{"formula": "Hf1 Nb1 O8 V2", "sg": "P2/m", "case": "(001) biaxial strain, ε = +3%", "xc": "LDA", "maximum first-shell Hf–neighbour separation r_max [Å]": 2.081, "lattice strain Δd/d0 of the (001) planes [%]": -4.038}
{"formula": "O6 Pb1 Sr2 Zr1", "sg": "P4/mmm", "xc": "PBEsol", "unit-cell parameter a [Å]": 4.185, "lattice parameter c [Å]": 8.322, "theoretical density [g/cm3]": 6.490, "⟨dNN⟩ [Å]": 2.246, "shortest O–neighbor distance in the first coordination shell [Å]": 2.039, "maximum first-shell O–neighbour separation r_max [Å]": 2.121}